HISS gives the (100) ordered Mg0.5Cd0.25Zn0.25Se surface (I-42m) (slab thickness = 8.9 Å) a VBM depth below vacuum of 6.83 eV.
r2SCAN+rVV10 gives a neutral In monovacancy in a sheet of InCrS3 (20 atoms per supercell) (remark: doubtful) a VBM depth below vacuum of 6.63 eV.
r2SCAN+D3(BJ)-ATM predicts that the (100) ordered Mg0.4Zn0.6Se surface (I-4m2) (slab thickness = 6.1 Å) has a VBM depth below vacuum of 5.86 eV.
PBEsol gives the (101) Li6S2Se surface (I4/mmm) (slab thickness = 15.8 Å) a VBM depth below vacuum of 5.04 eV.
r2SCAN gives the (110) HfSnS3Se surface (Imm2) (slab thickness = 10.4 Å) a VBM depth below vacuum of 6.27 eV.
r2SCAN+rVV10 gives the (100) surface of K3H2F (Immm) (7.7 Å film) a VBM depth below vacuum of 3.65 eV.
LDA predicts that the (100) surface of BaGaAlTe4 (P4/nbm) (4.2 Å film) has a VBM depth below vacuum of 5.22 eV.
HSE06 predicts that the (11-20) AcScTeO6 surface (P312) (slab thickness = 5.4 Å) has a VBM depth below vacuum of 7.60 eV.
PBEsol gives the (010) Mg6SSe5 surface (C2/m) (slab thickness = 5.7 Å) a VBM depth below vacuum of 4.59 eV.
LDA gives the (11-20) B8 MgTe surface (slab thickness = 10.5 Å) a VBM depth below vacuum of 5.55 eV.
LDA gives the (001) SrGeSe3 surface (C2/m) (slab thickness = 4.7 Å) a VBM depth below vacuum of 5.45 eV.
r2SCAN+rVV10 predicts that the (001) surface of Ca3CrN3 (Cmcm) (7.5 Å film) (remark: doubtful: the cells may be in different spin or electronic states, so their differences needn't come from the stated change) has a VBM depth below vacuum of 3.22 eV.
WC predicts that the (11-20) LaPbSbO6 surface (P312) (slab thickness = 8.2 Å) has a VBM depth below vacuum of 6.79 eV.
r2SCAN gives the (010) MgCd2S3 surface (Cmc21) (slab thickness = 10.6 Å) a VBM depth below vacuum of 6.38 eV.
WC gives the (001) BaSn2O3 surface (Imma) (slab thickness = 15.4 Å) a VBM depth below vacuum of 4.10 eV.
TASK predicts that the (001) ordered Sn0.5Ge0.25Si0.25 surface (P21/m) (H-capped slab of thickness 14.0 Å) has a VBM depth below vacuum of 4.55 eV.
HSE06+D3 gives a freestanding sheet of LiScI4 (C2/m) (1 ML) a VBM depth below vacuum of 6.77 eV.
r2SCAN predicts that a freestanding sheet of PdGeSe4 has a VBM depth below vacuum of 5.83 eV.
HSE06 predicts that the (001) W2RuSe4 surface (P-1) (slab thickness = 13.4 Å) has a VBM depth below vacuum of 5.47 eV.
vdW-DF3-opt2 predicts that the (001) Ag4SiO4 surface (P42/n) (slab thickness = 4.6 Å) has a VBM depth below vacuum of 6.24 eV.
HSEsol predicts that the (11-20) ordered Mg0.5Hg0.25Zn0.25S surface (P3m1) (slab thickness = 6.0 Å) has a VBM depth below vacuum of 6.59 eV.
r2SCAN gives the (100) surface of MgC2 (P42/mnm) (15.7 Å film) a VBM depth below vacuum of 6.45 eV.
r2SCAN predicts that the (010) surface of Pb3SnSe2Te2 (Cm) (4.4 Å film) has a VBM depth below vacuum of 4.85 eV.
HISS+SOC predicts that a freestanding sheet of ordered HfS1.5Te0.5 (C2/m) (3L) (remark: doubtful: this k-mesh is coarse for a metal) has a VBM depth below vacuum of 5.57 eV.